rev-vdW-DF2 run on reaction Mo((CH3)3CN)2(N(CH3)2)2* → Mo((CH3)3CN)(N(CH3)2)2* + (CH3)3CN* on Mo(110) precovered with 4.6 H per nm², 1.75 nm² cell finished: transition-state Mo–N bond length for the bond being broken = 3.64 Å, rigid-slab imaginary frequency at the first-order saddle point, given as a positive number = 88 1/cm, net Bader charge of the adsorbate at the transition state = -1.61 e, ZPE correction to the forward barrier = -0.02 eV
rev-vdW-DF2 run on reaction Mo((CH3)3CN)2(N(CH3)2)2(NH)* → Mo((CH3)3CN)2(N(CH3)2)(NH)* + N(CH3)2* on Mo/N-terminated β-Mo2N(001) finished: transition-state Mo–N bond length for the bond being broken = 3.52 Å, rigid-slab imaginary frequency at the first-order saddle point, given as a positive number = 103 1/cm, net Bader charge of the adsorbate at the transition state = -1.82 e, ZPE correction to the forward barrier = -0.12 eV